DFT results

formula	system	theory	remark	result
the aqueous cleavage of the Ge-Ge bond of Ge(GeH3)(OH)2-GeH3 (a cluster model of germanium) by water (helped by NH3)	3 further explicit waters, etchant at 1 mol/L, associative path	r2SCAN-D4/SMD//B3LYP-D4	this method missed its lab check; in ωB97M-V/SMD it lies below a neighboring minimum, so is no barrier from that side	free energy of TS1 (Ge–O formation with H transfer) relative to the isolated reactants at 25 °C 40.9 kJ/mol
hydrolytic cleavage of the Si-Si bond of SiH(SiH3)F-SiH3 in liquid water (cluster model for Si)	+3 explicit H2O, pure H2O, associative	LC-ωPBE-D3(BJ)/SMD//B3LYP-D4	this method missed its lab check; in ωB97M-V/SMD it lies below a neighboring minimum, so is no barrier from that side	ΔG_TS1 vs. isolated reactants (Si–O bond making plus 2 H transfers, T = 25 °C) 59.2 kJ/mol
aqueous reaction in which H2O2 oxidizes the silicon–silicon bond of Si(OH)F-Si on an edge of the hydrogen-capped ten-silicon cage representing the silicon (100) face	stepwise oxidation mechanism, 3 additional explicit waters, etchant concentration 1 mol/L	PBE0-D3(BJ)/SMD//B3LYP-D4	this method missed its lab check; in ωB97M-V/SMD it lies below a neighboring minimum, so is no barrier from that side	free energy of TS1 (Si–O formation with H transfer) relative to the isolated reactants at 25 °C 45.2 kJ/mol
the aqueous cleavage of the Si-N bond of SiF3-NH2 (a cluster model of silicon nitride) by water	3 further explicit waters, in pure water, associative path	ωB97M-V/C-PCM//B3LYP-D4	this method missed its lab check; no saddle was found, so a constrained structure stands in for it	Gibbs free energy change at 25 °C from the separated reactants to transition state 1 (Si-O bond-forming step) 29.2 kJ/mol
H3PO4-mediated Y–O bond scission in the Y2O3 model cluster Y(OH)2(H2O)-OY(OH)2(H2O) in water	1 M etchant, 3 more waters treated explicitly, bond from the metal to the incoming group forms first	r2SCAN-D4/SMD//B3LYP-D4	this method missed its lab check; no saddle was found, so a constrained structure stands in for it; in ωB97M-V/SMD it lies below a neighboring minimum, so is no barrier from that side; includes the metal's uptake of water; the metal may hold too few waters; forms with a further bridge, which can be much lower, were left out	Gibbs free energy change at 25 °C from the separated reactants to transition state 1 (Y-O bond-forming step) -123.9 kJ/mol
aqueous-phase hydrolysis of the B-N linkage by water in the B(OH)2-NHSiH3 cluster representing SiBN	+3 explicit H2O, pure H2O, associative	LC-ωPBE-D3(BJ)/SMD//B3LYP-D4	this method missed its lab check; in ωB97M-V/SMD it lies below a neighboring minimum, so is no barrier from that side	Gibbs free energy change at 25 °C from the separated reactants to transition state 1 (B-O bond-forming step) 67.6 kJ/mol
aqueous cleavage of the Ge-S bond of Ge(OH)3-SGeH3 (a cluster model of sulfur-passivated germanium) by HF with H3O⁺	3 extra explicit H2O, [preassociated etchant] = 1 M, associative mechanism	PBE0-D3(BJ)/SMD//B3LYP-D4	this method missed its lab check; in ωB97M-V/SMD it lies below a neighboring minimum, so is no barrier from that side	free energy of TS1 (Ge–F formation with H transfer) relative to the isolated reactants at 25 °C 44.2 kJ/mol; ΔG(separated reactants → Ge-S cleavage TS3) at 25 °C 58.5 kJ/mol
the aqueous cleavage of the Si-O bond of SiF3-OSiF3 (a cluster model of SiO2) by OH⁻	3 further explicit waters, etchant at 1 mol/L, associative path	LC-ωPBE-D3(BJ)/SMD//B3LYP-D4	this method missed its lab check; no saddle was found, so a constrained structure stands in for it; in ωB97M-V/SMD it lies below a neighboring minimum, so is no barrier from that side	Gibbs free energy change at 25 °C from the separated reactants to transition state 1 (Si-O bond-forming step) 38.2 kJ/mol